Simulation summary

| formula | space group | system | observed | functional | remark | me* [m_e] |
|---|---|---|---|---|---|---|
| Rb2PoBr6 | Fm-3m | - | - | TASK | - | 0.62 |
| trigonal MgMn2O8 | P-3m1 | sheet, number of layers: 2 | - | HSEsol | doubtful | 3.41 |
| tetragonal Ca4BiTe2Br | I4/mmm | - | - | HISS+SOC | doubtful | 0.35 |
| orthorhombic LaScO2S | Cmcm | - | - | r²SCAN | - | 0.85 |
| cubic Ca6HfO8 | Fm-3m | - | - | TASK | - | 0.75 |
| monoclinic Pb4At7I | Cm | - | - | r²SCAN | - | 0.24 |
| Li2BrI | I-42d | - | - | r²SCAN | - | 0.38 |
| Li2TlAsSe4 | I-42m | - | - | r²SCAN | - | 1.80 |
| rhombohedral GeBi2S2Te2 | R3m | - | - | r²SCAN+rVV10 | doubtful | 0.22 |
| orthorhombic BaSrBi2O5 | Pnma | - | - | r²SCAN | - | 0.59 |
| SnSSe | C2/m | sheet, 1 layer | - | rVV10 | - | 0.35 |
| hexagonal TiO2 | P6222 | - | TiO2 (anatase, I41/amd): electron mass = 1 m_e (approximate) | revTPSS | - | 1.17 |